Simulation summary

r2SCAN predicts that an In atom (bonded to 6 O at 2.10 to 2.32 Å) in In-Ga-O in the amorphous phase (In:Ga at. ratio 1:1) (quenched, defect-free, sample ID 2) (remark: such values missed their lab check, which had only other elements; a learned potential made the glass) has a quadrupole coupling C_Q of ¹¹⁵In of 176 MHz and a field-gradient asymmetry η of 0.86.

RPBE ΔSCF on r2SCAN+rVV10 geometries gives a C atom (bonded to 3 H and C; the higher in binding energy of 2 such; one of 2 alike) of gaseous bis(1-dimethylamino-2-methyl-2-propoxo)germanium (Ge(dmamp)2) (molecule in isolation) a core-level C 1s binding energy (from the vacuum level, calibrated to one measured line) of 289.85 eV and a core-level C 1s binding-energy shift (relative to C bonded to 4 H in gaseous CH4) of -0.99 eV.

transition-state theory on ωB97M-V//r2SCAN+rVV10 gives the reaction Ru(dmbd)(CO)3 → Ru(dmbd)(CO)2* + CO (Ru(dmbd)(CO)3 = tricarbonyl(2,3-dimethylbutadiene)ruthenium) at a full inhibitor layer of (dimethylamino)trimethylsilane (bound by SiMe3(NMe2) + H* → SiC3H9* + C2H7N; 0.7 per nm²) on methylated amorphous SiO2 (a model of SiOCH), with 2.8 Si-CH3 and 1.4 OH per nm² (1.45 nm² cell, gas at 10 Pa) (remark: not checked against measurements; a product has no bond to the surface, and might desorb; from a constrained structure, not a true saddle; one patch of a glass that a learned potential made; the slab may have a lower form; with estimated vibrations) a log10 of the reverse rate constant in s⁻¹ (250 °C) of 9.2.

r2SCAN gives an O atom (bonded to 1 In, 1 Ga and 1 Zn; 1.93 Å from the defect) at interstitial H (charge -1; as a hydroxyl; nearest metals Zn at 2.3 Å, In at 2.5 Å, Ga at 2.6 Å, In at 2.8 Å and In at 3.4 Å) in amorphous In-Ga-Zn oxide (In:Ga:Zn = 3:2:1) (remark: not checked against measurements; a learned potential made the glass; it may ionize in a larger cell; metals trap two of the electrons, and in HSE06 such forms are almost never as stable as charge +1; without the cell's charged background, about 0.2 eV higher per unit of positive charge; with the core hole its sign may differ) an initial-state O 1s binding-energy shift (relative to its element's mean in the defect-free film) of -0.46 eV and an initial-state O 1s binding-energy shift (relative to the same atom without the defect) of 0.27 eV.

PBE0-D3(BJ)//ωB97X-D3(BJ) predicts that the gas-phase electron-impact dissociative ionization VO(OH) + e⁻ → OH⁺ + VO + 2e⁻ (remark: not checked against measurements) has a thermochemical threshold energy at 0 K of 17.22 eV.

r2SCAN-D4//ωB97X-D3(BJ) predicts that the gas-phase dissociative electron attachment e⁻ + SiH3CH2SiH2Me → SiH3CH2SiHCH3 + H⁻ (parent molecule: 1,3-disilabutane) (remark: not checked against measurements) has a thermochemical threshold energy at 0 K of 3.06 eV.

r2SCAN+rVV10 predicts that a single Cu adatom on graphene under 3% of biaxial tension (remark: this method missed its lab check on metal adatoms) has an adsorption energy from the free atom (negative if bound) of -0.728 eV.

optB88-vdW//rev-vdW-DF2 predicts that the reaction between surface-bound ZnCl and H that leaves Zn and HCl adsorbed on the (111) plane of nickel (remark: the same calculation in rev-vdW-DF2 missed its lab check; no saddle was found on the path) has an energy of the proposed path's top above the separately adsorbed reactants of 1.53 eV.

rev-vdW-DF2 gives F adatom overlayer on Al/Ir-terminated IrAl(110) (lateral cell area: 1.02 nm²) (remark: the surface itself rearranges; may be far too high, as forms that rebuild the surface were set aside) a work function (11.7 per nm²) of 7.13 eV, a mean Bader charge per adsorbate (11.7 per nm²) of -0.85 e, a work function (13.7 per nm²) of 7.38 eV and a mean Bader charge per adsorbate (13.7 per nm²) of -0.85 e.

ωB97M-V//ωB97X-D3(BJ) predicts that the appearance of Lu⁺ from gas-phase LuBr under electron impact (co-products: Br + 2 e⁻) (remark: not checked against measurements; includes a large, rough spin-orbit shift) has a thermochemical threshold energy at 0 K of 10.12 eV.

r2SCAN predicts that an O atom (bonded to 1 In and 3 Zn at 1.91 to 2.16 Å) (the 2nd highest in coupling of 3 such) in In-Zn-O in the amorphous phase (In:Zn at. ratio 1:3) (quenched, defect-free, sample ID 4) (remark: such values missed their lab check; a learned potential made the glass) has a quadrupole coupling C_Q of ¹⁷O of 1.39 MHz and a field-gradient asymmetry η of 0.21.

r2SCAN predicts that a single Si adatom on the Rh/Si-terminated surface of the MnP-type RhSi(101) slab (as-cleaved surface cell kept, top atoms shifted to the lowest minimum found) (remark: this method missed its lab check on pure metals' adatoms; a lower path may exist) has a migration barrier (across [010]) of 0.75 eV and an activation energy of diffusion, formation plus migration (across [010], stoichiometric crystal at 300 °C) of 1.75 eV.

r2SCAN predicts that Tc_Si in 4H-SiC (space group P6_3mc) (at the h site of Si, total magnetic moment 1 μ_B for q = 0 and 0 μ_B for q = -1) (remark: such energies were too low in their lab check) has a vertical emission energy if radiative (electron capture at charge 0) of 0.36 eV, a vertical photoionization energy (electron release from charge -1) of 0.79 eV, a vertical emission energy if radiative (hole capture at charge -1) of 1.82 eV and a vertical photoionization energy (hole release from charge 0) of 2.25 eV.

r2SCAN ΔSCF on r2SCAN+rVV10 geometries gives a surface O atom (bonded to 2 Al, and to C of the adsorbate; 0.1 Å above the adsorbate-free surface's top heavy atom) beside intact adsorbed hexafluorobutadiene on clean α-Al2O3(0001) surface (adsorbed at an areal density of 0.73/nm²) (remark: its lab check passed, but had no case like this) a core-level O 1s binding energy (from the vacuum level of the adsorbate-free surface, calibrated to one measured line) of 537.91 eV, a core-level O 1s binding-energy shift (relative to the substrate's own line) of 2.57 eV, an initial-state part of the O 1s shift (relative to the substrate's own line) of 2.26 eV and a final-state (screening) part of the O 1s shift (relative to the substrate's own line) of 0.31 eV.

a collision-limit estimate on ωB97M(2)//PBE0-D3(BJ) gives the gas-phase reaction BiCl2(OSiMe3) → BiCl2 + OSiMe3 (remark: not checked against measurements) a log10 of an upper bound on the high-pressure rate constant in s⁻¹ (200 °C) of -17.2, a log10 of an upper bound on the high-pressure rate constant in s⁻¹ (300 °C) of -10.8 and a log10 of an upper bound on the high-pressure rate constant in s⁻¹ (400 °C) of -6.3.

transition-state theory on r2SCAN+rVV10 predicts that a single Ru adatom on a pseudomorphic Ag monolayer on Ru(0001) (remark: not checked against measurements; the added element's arrangement is assumed; only a scale, as the barrier is under 3 kT) has a rate per path of hopping in the easiest direction (25 °C) of 5.8e+11 s⁻¹, a rate per path of hopping in the easiest direction (100 °C) of 7e+11 s⁻¹, a rate per path of hopping in the easiest direction (250 °C) of 8.8e+11 s⁻¹ and a rate per path of hopping in the easiest direction (400 °C) of 9.9e+11 s⁻¹.